Computed values

r2SCAN meta-GGA gives AlRh₆Ti [P4/mmm] a states at the Fermi level of 0.80 per eV per atom.
r2SCAN+rVV10 gives K3PaGe2Te6 [C2/m] a distance to the next valence band of 0.23 eV.